Computed values

Q: What does RPBE//r2SCAN+rVV10 give for the reaction H2(g) + Cl* → H* + HCl(g) (exchange with a surface group; the two bonds swap partners) at a surface C atom at a step's edge on H-precovered 4H-SiC(0001) surface with bilayer steps, bare only where the reaction needs open sites (neighbouring C site occupied by H, cell area 2.62 nm²) (remark: not checked against measurements; other bonds change too)?
A: The reaction energy (from the separated reactants to the separated products) is -1.49 eV, the reaction energy (from the separated reactants to the adsorbed products, before desorption) is -1.45 eV and the desorption energy of the gaseous product is -0.04 eV.

Q: What does optB88-vdW//r2SCAN+rVV10 give for the reaction Mo(CO)6 → Mo(CO)5* + CO* at a full inhibitor layer of trimethoxy(propyl)silane (bound by Si(nPr)(OMe)3 → SiC5H13O2* + CH2O* + ½ H2; 2.0 per nm²) on pristine Mo(110) (supercell area of 1.54 nm²) (remark: not checked against measurements; other bonds change too; the inhibitors move aside, over an unknown barrier)?
A: The reaction energy (from the separated reactants to the adsorbed products) is -2.14 eV.

Task: estimate the ωB97M-V//r2SCAN+rVV10 result for the etch step HF(g) → F (on 1 Hf) + H (on 1 O) (HF splitting its H-F bond, starting over Hf and O) on aminated m-HfO2(001) with 3.8 bridging NH2 and 3.8 bridging OH per nm² (cell area 1.06 nm²) (remark: not checked against measurements; the surface is metastable, as it has a lower form).
Answer: reaction energy (from the separated reactants to the product) -1.32 eV and energy of the same dissociation (from the separated reactants to its lowest product found, which may be bonded otherwise than in the equation) -1.51 eV

Q: What does rev-vdW-DF2 give for cyclo[C(CH2CH3)(SiH3)CHCHCHCH](ads) → cyclo[C(CH2CH3)(SiH2)CHCHCHCH](ads) + H(ads) over Si-terminated CoSi2 (111) (remark: not checked against measurements)?
A: The reaction energy (each species adsorbed separately) is -1.06 eV.